hybrid DFT (HSE06) run on Se in place of As at the interface of In0.25Ga0.75As on GaAs(001), 1.56×10¹⁴ per cm² finished: dopant energy on the As sublattice deep inside GaAs, relative to the primary interface site = 0.11 eV, energy at the As site in the second atomic layer of GaAs relative to the main interface site = 0.08 eV, energy of the As-site substitutional defect in the first atomic layer on the In0.25Ga0.75As side, relative to the primary interface site = 0.00 eV, dopant energy on the As sublattice deep inside In0.25Ga0.75As, relative to the primary interface site = -0.04 eV
r2SCAN with HSE06 band edges run on CoTc/HfO2 gate stack (remark: a learned potential made the glass; doubtful) finished: EF − Ev at the interface = 3.66 eV
DFT (r2SCAN) run on α-Ga2O3(0001)/ErSi interface finished: interfacial energy γ = -5.84 J/m2
r2SCAN+rVV10 run on TaO2(101)/ScPtSb(110) interface (remark: this method failed a lab check: work of separation) finished: work of interfacial separation = 1.49 J/m2
r2SCAN+rVV10 run on CdGeAs2(110)/AgGaSe2(110) stack (remark: not checked against measurements) finished: VBO (CdGeAs2 relative to AgGaSe2) = 0.47 eV, CBO (CdGeAs2 relative to AgGaSe2) = -0.23 eV
r2SCAN+rVV10 run on SrMg(110)/InNbO4(110) interface finished: minimum atom–atom distance between film and substrate = 1.98 Å, interface dipole (ID) = -0.67 eV
DFT (r2SCAN) run on BAs(001)/FeB4 interface finished: interfacial energy γ = 1.82 J/m2
r2SCAN+rVV10 with HSE06 band edges run on R3m InSe(0001) on Cmcm KCuO2(010) finished: VBO (InSe relative to KCuO2) = -0.25 eV, CBO (InSe relative to KCuO2) = -2.07 eV